First-principles data

GFN1-xTB (tight binding) run on C3 Ge1 (P-4m2) (remark: doubtful: the cell and its end members may not have kept one structure) finished: enthalpy of mixing ΔH_mix with respect to pure Fd-3m germanium and Fd-3m carbon = 1199 meV/atom